Computed values

Calculations on the etch step *GaF2 + *N + HF(g) + HF(g) → *GaF2-F + *N-H + HF(g) (HF splitting its H-F bond over GaF2 and N, with a second HF as the proton's relay) on GaN(0001), with three F for every four top Ga atoms (periodic surface cell, 1.05 nm² in area) with ωB97M-V//r2SCAN+rVV10 (remark: not checked against measurements; a barrierless path may exist; a higher saddle may lie on the way; other bonds change too; the polar slab has an unscreened field; the product isn't quite the equation's; the saddle covers only a later part of the step; the saddle covers only part of the step) yield a reverse barrier (from the adsorbed products) of 0.89 eV.
Calculations on a Si dangling bond (backed by two Si and one O) near the interface of HfSiO4 on Si(001) (0.6 Å into the Si from interface 2, the lower (001) face of Si against HfSiO4, total charge 0, reaction: Si• + H2O → Si-OH + H) with HISS (remark: one path at one site in one model; the bonds that change differ from those named; the released atom ends up bonded, not free; the products have a lower arrangement; not checked against measurements) yield a reverse barrier of 0.86 eV.
With RPBE, we obtain for an O vacancy near the interface of amorphous Al2O3 on amorphous In3GaZn2O8 (1.4 Å into the amorphous Al2O3 from interface 2, total charge 0, reaction: the O vacancy + H2 → 2 H on its cations) (remark: one path at one site in one model; not checked against measurements) a reverse barrier of 2.04 eV.
With r2SCAN+rVV10, we obtain for the etch step (*Si)Si(OH)3 + H2O(g) + H2O(g) → *SiH + H2O(g) + Si(OH)4(g) (H2O breaking the last Si-Si back bond, with a second H2O as the proton's relay; once the site has reacted with 2 H2O) on H/Si(111) at a coverage of one H on every top-layer Si atom (simulation box with 1.15 nm² in-plane area) (remark: this method missed its lab check on barriers; may include the relief of strain in an etched pit) a reverse barrier (from an intermediate) of 2.40 eV.